Simulation summary

crystal; symmetry; case; experiment; functional; remark; result
Nb2Pd; #69; W(Nb), site fraction 1/18; -; PET-OMat-S (machine-learned potential); -; substitution energy E_sub 0.41 eV
NaAgN2O4 (100); #43; d_slab = 5.8 Å; -; PBEsol; doubtful: the cells may differ in a second way, such as a distortion that only some of them made, so their differences needn't come from the stated change; valence band maximum below the vacuum level 5.94 eV
Ta2PtAl3; #166; v(Ta)[0], 24-atom simulation cell, with respect to the elemental phases; -; rev-vdW-DF2; doubtful: it includes the strain energy of another functional's geometry; formation enthalpy 3.42 eV
CaCuW2O8; #2; F(O) (site 4 of 4), site fraction 1/32; -; r2SCANh; -; "computed gap between the highest occupied and lowest unoccupied levels 0.000 eV; total magnetic moment per cell 3 μ_B; highest spin moment of any atom 0.596 μ_B"
ordered GaSe0.5S0.5; -; Se(Ga)[0] (next to 1 Ga, 1 S and 2 Se) in a sheet, 32-site supercell; -; HISS; doubtful; valence band maximum below the vacuum level 6.22 eV
NaTaN2; #122; v(N)[0], 32-site supercell; -; HSE06; -; "computed largest energy gap near the Fermi level 1.841 eV; computed gap between the highest occupied and lowest unoccupied levels 0.530 eV; total magnetic moment per cell 1 μ_B; highest spin moment of any atom 0.084 μ_B"
Al4Hf2ZrC6; #160; Pb(Al) (site 3 of 4), site fraction 1/16; -; PET-OMAD-S (machine-learned potential); -; substitution energy E_sub 3.68 eV
Hf4TaSSe9; #1; v(Se)[0] (site 9 of 9), 30-site supercell; -; optB88-vdW; -; near-Fermi-level density of states (DOS, window half-width ≈ 0.4 eV) 0.255 states/eV per atom
B4PAsSb2; #160; As(Sb)[0] (site 2 of 2), 32-site supercell; -; MGGAC; -; "computed largest energy gap near the Fermi level 1.018 eV; computed gap between the highest occupied and lowest unoccupied levels 1.018 eV"
Ta2O5; Cmmm; Mo substituting for Ta, 12.5% Mo; undoped Ta2O5 (phase not stated): band gap 4.2 eV (300 K); PBEsol; doubtful: the cells may differ in a second way, such as a distortion that only some of them made, so their differences needn't come from the stated change; "computed largest energy gap near the Fermi level 1.570 eV; computed gap between the highest occupied and lowest unoccupied levels 0.275 eV"
KLi2LuSb2; P-3m1; Na substituting for Li, 1 in 18; -; r2SCAN+D3(BJ)-ATM+SOC; -; substitution energy E_sub 0.45 eV
Mg4Au5Al; #123; -; -; r2SCAN; doubtful; near-Fermi-level density of states (DOS, window half-width ≈ 0.4 eV) 0.235 states/eV per atom